Within optB88-vdW//rev-vdW-DF2, the reaction Ru(acac)3* + O* → Ru(CH3C(O)CHC(CH2)O)(acac)2* + OH* on Ru(10-15) precovered with 5.9 O per nm² (1.69 nm² cell, acac: acetylacetonate) (remark: the same calculation in rev-vdW-DF2 missed its lab check on clean surfaces' barriers; the layer rearranges into a higher form than its reference, and a lower one may exist; the search may have missed a lower arrangement of the layer) is found to have an Ea relative to separately adsorbed reactants of 1.19 eV.

A Ga atom (bonded to 5 O at 1.88 to 2.00 Å) in amorphous In-Ga oxide (In:Ga = 1:2) (defect-free, quenched sample 4) was studied in HSE06 on r2SCAN geometries (remark: such values missed their lab check; a learned potential made the glass; the sign means little, as η is near 1), where its ⁷¹Ga quadrupolar coupling constant C_Q equals -11.0 MHz.